Computed values

Calculations on interstitial O near the interface of monoclinic ZrO2(001) on amorphous SiO2 (3.6 Å into the monoclinic ZrO2 from interface 1, bonded to 1 O + 3 Zr at charge +2, bonded to 3 Zr at charge -2, Fermi level at the VBM of monoclinic ZrO2, against O2 molecules) with HSE06 (remark: one site in one model; the defect moves or rebonds away from this site; not checked against measurements) yield a defect formation energy in charge state 0 of 1.54 eV.
With r2SCAN molecular dynamics, we obtain for one impact of a neutral 8 eV He atom on bare W(100) (incident along the normal, on a line that passes 1.29 Å from W at the top and 1.64 Å from W at the top, slab at 0 K, depths below the host's highest atom, negative above it) (remark: one trajectory, not a mean) a potential energy change ΔV at 26.4 fs along the trajectory of 3.95 eV, a potential energy change ΔV at 31 fs along the trajectory of 2.92 eV, a potential energy change ΔV at 35.5 fs along the trajectory of 3.91 eV, a potential energy change ΔV at 39.9 fs along the trajectory of 1.16 eV, a potential energy change ΔV at 43.6 fs along the trajectory of 0.43 eV and a potential energy change ΔV at 50.6 fs along the trajectory of 0.26 eV.